Computed values

The reaction Mo(CO)6 → Mo(CO)5* + CO at a full inhibitor layer of 2,2,6,6-tetramethyl-3,5-heptanedione (enol) (bound by Hthd + OH* → C11H19O2* + H2O; 1.4 per nm²) on a-SiO2 with a surface OH coverage of 4.1 per nm² (surface cell area 1.45 nm², p = 10 Pa) was studied in transition-state theory on HSE06-D3(BJ)//r2SCAN+rVV10 (remark: not checked against measurements; one patch of a glass that a learned potential made; the reference layer relaxed to a lower form; the separated products may be too high; the slab has a lower form; with estimated vibrations), where its Arrhenius activation energy for desorption of the gaseous product at 250 °C equals 0.10 eV and its common logarithm of k_des in s⁻¹ for the volatile product at 250 °C equals 12.6.